## monoclinic ZrO2 (P21/c), Au on Zr's site, charge -2, spin 1/2, about C1 symmetry
PBEsol on HSE06 geometries results
total spin population on the Au atoms: 0.47 electrons
total spin population on the O atoms: 0.47 electrons
total spin population on the Zr atoms: 0.06 electrons